- CdSnSbAs [#9]: r2SCAN+rVV10 transmittance of daylight through a film 200 nm thick 0.00 %, plasmonic quality −ε1/ε2 at 555 nm 0.00, reflectance at 555 nm 36 %, contrast of the reflectance between polarisations at 555 nm 3 points
- zinc-blende GaSb [F-43m], gap: own, wavelength: 365, period: 100, width: 30, height: 150: Meep, on r2SCAN+rVV10 wire grid's extinction ratio at 365 nm 48.9 dB, wire grid's transmittance at 365 nm 57 %